Calculated properties

1. TaMo2TiSi4 (space group Pmm2), biaxially strained by +1.2% in the (100) plane: PBEsol (remark: doubtful) DOS near E_F (about ±0.2 eV) 0.459 states/eV per atom, strain energy 3.649 meV/atom
2. ordered LaIn0.25Ga0.75O3 (space group P-1): HSE06 θ_D from the mean sound velocity 474.9 K
3. Mn2GeSe4 (space group I-42m): LDA magnetic moment per atom 0.00 μ_B/atom
4. SnAuSb (space group P4_222): LDA DOS near E_F (about ±0.4 eV) 0.385 states/eV per atom
5. WZr2Ge2 (space group P4/mbm): r2SCAN+SOC mean atomic volume 17.8 Å³/atom
6. cubic Laves phase Co2Y: MGGAC DOS near E_F (about ±0.2 eV) 0.715 states/eV per atom, spin polarization P close to the Fermi level -60.19 %, largest atomic spin magnetic moment 1.329 μB
7. GaIn4B2P7 (space group Imm2), biaxially strained by +3% in the (010) plane: mTASK energy at which optical absorption first reaches 10 per micrometre 2.780 eV, reflectivity at 589 nm 28.58 %, 589 nm refractive index 3.292, k (589 nm) 0.123, 193 nm refractive index 2.133, k (193 nm) 2.563
8. Ag2TlRbTe2 (space group P-3m1), using the RbKAg2Te2 cell parameters: PBEsol theoretical min. direct gap 0.296 eV
9. Cu3Mg (space group Pmmn): TM (remark: doubtful) 589 nm refractive index 0.916
10. AlNb2 (space group I4/mmm): HSE06 formation enthalpy -0.22 eV per atom
11. Pb3ZnSSe3 (space group Cm): LDA theoretical min. direct gap 1.084 eV
12. Sc4SeTe2 (space group R-3m): PBEsol mean atomic volume 23.5 Å³/atom
13. C6H6N2O2Te (space group P-1): HSE06+D3(BJ) theoretical band gap 2.97 eV
14. Al5Rh2Ta (space group I4/mmm), pressure: 6 GPa: PET-OMAD-S (machine-learned potential) G_H 88.75 GPa, VRH Young's modulus 227.2 GPa, stiffness matrix element C11 248.4 GPa, stiffness matrix element C12 119.7 GPa, stiffness matrix element C13 139.8 GPa, stiffness matrix element C33 258.0 GPa
15. δ-SnAu (space group P6_3/mmc): optB88-vdW bulk modulus B 66 GPa
16. ordered VSi0.5Ge0.5 (space group Fm-3m), pressure: 12 GPa: PBEsol+SOC theoretical band gap 0.00 eV